Calculated properties

Calculations on solid Zr(C8H9)(C7H7) (C8H9 has SMILES C=CCc1ccc[cH-]1, C7H7 has SMILES C1=CC=C[CH-]C=C1) (molecular crystal, sp. gr. P21/c, Z_prim = 4, one ordered configuration of the disordered crystal) with PBE0-D4//rev-vdW-DF2 (remark: the same calculation in rev-vdW-DF2 missed its lab check on differences between like compounds) yield a ΔE_sub (static, no vibrations) of 95.6 kJ/mol, a latent heat of sublimation at 298 K, estimated by subtracting 2RT from the static energy of 90.6 kJ/mol and a dispersion component (D4) of the static energy of sublimation of 101.5 kJ/mol.
With r2SCAN-D4//rev-vdW-DF2, we obtain for solid Hf(C13H14Si)(NMe2)2 (C13H14Si has SMILES c1c[cH-]c([Si]2(c3cc[cH-]c3)CCC2)c1) (molecular crystal, space group P-1, 2 formula units per primitive cell, hypothetical packing copied from the Zr analogue) (remark: the same calculation in rev-vdW-DF2 missed its lab check on differences between like compounds) a ΔE_sub (static, no vibrations) of 108.9 kJ/mol, a latent heat of sublimation at 298 K, estimated by subtracting 2RT from the static energy of 104.0 kJ/mol and a dispersion component (D4) of the static energy of sublimation of 76.9 kJ/mol.